Calculated properties

crystal & system & method & q(Se) from Bader partitioning, first atomic layer [e] & q(Se) from Bader partitioning, layer 2 [e] & Se Bader charge, third atomic layer [e] & q_Bader(Se), fourth atomic layer [e] & q_Bader(Se), sixth atomic layer [e] \\
\hline
clean InP (110) & neutral Se atom on P's site, 1.47 nm² surface cell & r2SCAN+rVV10 & -0.82 & -0.87 & -0.89 & -0.88 & -0.87 \\